Computed values

* CsNa2F3 [Immm]: PBEsol shear modulus (Hill average) 17.35 GPa, Young's modulus (Hill average) 44.74 GPa, Poisson's ratio (Hill average) 0.290, longitudinal speed of sound in a polycrystal 3.938 km/s, transverse speed of sound in a polycrystal 2.143 km/s
* In3Ag5 [Amm2]: r2SCAN volume 19.2 Å³ per atom